Crystal; Space group; Method; Formation energy per atom [eV per atom]
Ni2La2O5; C2/c; HSE; -2.54